First-principles data

[GGA-PBE] Mg5 S4 Se1 in R3m: effective mass of electrons = 0.25 mₑ
[GGA-PBEsol] zinc metasilicate in Imm2, +2% biaxial strain in the (010) plane: effective mass of electrons = 0.31 mₑ
[GGA-PBE] Br2 Cd1 P2 Y2 in R3m: effective mass of electrons = 0.22 mₑ
[MS2] AlB2N3 in Cm, +1.2% biaxial strain in the (001) plane: effective mass of electrons = 2.38 mₑ
[GGA-PBE] ZrSiO4 in Amm2: effective mass of electrons = 0.67 mₑ
[LDA] MgZrTiO5 in Amm2, +1.5% shear strain between [100] and [010] (remark: doubtful): effective mass of electrons = 2.84 mₑ
[GGA-PBE] Cd3 Mn1 Te4 in Pmm2: effective mass of electrons = 0.13 mₑ
[GGA-PBE] Al2 As2 Ga1 P1 in Cm (remark: doubtful): effective mass of electrons = 0.35 mₑ
[rVV10] TiSiC2 in P-4m2: effective mass of electrons = 0.52 mₑ
[GLLB-SC] yttrium oxide in P21/m, +1.5% biaxial strain in the (010) plane, other dimensions held: effective mass of electrons = 0.99 mₑ
[GGA-PBEsol] Ge1 O8 Si2 Zr1 in C2 (remark: doubtful): effective mass of electrons = 0.68 mₑ
[GGA-PBE] Hf3Si3N8 in Pm: effective mass of electrons = 0.53 mₑ
[BLYP] Cd1 Mg3 O4 in Pm-3m, +2% biaxial strain in the (001) plane, other dimensions held: effective mass of electrons = 0.22 mₑ
[revPBE+D3] sinoite (disilicon dinitride oxide), at 20 GPa: effective mass of electrons = 0.88 mₑ
[r²SCAN] cuprous chromite in C2/m, +1.6% uniaxial strain along [001]: effective mass of electrons = 0.84 mₑ
[rev-vdW-DF2] Al2B2N3P in Pmm2, at 2 GPa: effective mass of electrons = 0.42 mₑ